Q: What does MS0 give for bismuth substituting for tellurium (Bi_Te) (site 6 of 7) in TiZr₃SeTe₇ [P3m1] (1 out of 21) (remark: doubtful: it includes the strain energy of another functional's geometry)?
A: The substitution energy is 1.5 eV.